DFT results

## ordered BeTe0.5Se0.5 [I-42d, no. 122]
G₀W₀@r2SCAN (with r2SCAN's spin-orbit coupling added) results
calculated Eg^dir (G0W0+SOC): 3.40 eV
calculated direct QP gap minus fundamental QP gap (G_0W_0, SOC included): 0.00 eV

## ordered MgSe0.5S0.5 [P-4m2, no. 115]
G₀W₀@r2SCAN (with r2SCAN's spin-orbit coupling added) results
calculated Eg^dir (G0W0+SOC): 4.78 eV
calculated direct QP gap minus fundamental QP gap (G_0W_0, SOC included): 0.00 eV

## Ti3GeO8 [P2/m, no. 10]
G₀W₀@r2SCAN (with r2SCAN's spin-orbit coupling added) results
calculated Eg^dir (G0W0+SOC): 3.38 eV
calculated direct QP gap minus fundamental QP gap (G_0W_0, SOC included): 0.00 eV

## PS2 [P21, no. 4]
G₀W₀@r2SCAN results
calculated Eg^dir (G0W0+SOC): 2.76 eV
calculated direct QP gap minus fundamental QP gap (G_0W_0, SOC included): 0.00 eV

## Ca2Nb2O7 [C2/m, no. 12]
G₀W₀@r2SCAN (with r2SCAN's spin-orbit coupling added) results
calculated Eg^dir (G0W0+SOC): 6.65 eV
calculated direct QP gap minus fundamental QP gap (G_0W_0, SOC included): 0.09 eV

## CsAuTe [Pmma, no. 51]
G₀W₀@r2SCAN (with r2SCAN's spin-orbit coupling added) results
calculated Eg^dir (G0W0+SOC): 2.27 eV
calculated direct QP gap minus fundamental QP gap (G_0W_0, SOC included): 0.00 eV

## Ti3SnO8 [P2/m, no. 10]
G₀W₀@r2SCAN (with r2SCAN's spin-orbit coupling added) results
calculated Eg^dir (G0W0+SOC): 3.56 eV
calculated direct QP gap minus fundamental QP gap (G_0W_0, SOC included): 0.00 eV

## La2ReO5 [I4/m, no. 87]
G₀W₀@r2SCAN (with r2SCAN's spin-orbit coupling added) results
calculated Eg^dir (G0W0+SOC): 2.30 eV
calculated direct QP gap minus fundamental QP gap (G_0W_0, SOC included): 0.00 eV

## Cs2Te [Pnma, no. 62]
G₀W₀@r2SCAN (with r2SCAN's spin-orbit coupling added) results
calculated Eg^dir (G0W0+SOC): 3.40 eV
calculated direct QP gap minus fundamental QP gap (G_0W_0, SOC included): 0.00 eV